First-principles data

[DFT (r2SCAN)] InMgCaBa [F-43m, cubic]: interband ε2 at 0.5 eV = 48, interband ε2 at 0.75 eV = 28, interband ε2 at 1 eV = 24, interband ε2 at 1.25 eV = 19, interband ε2 at 1.5 eV = 19, interband ε2 at 2 eV = 18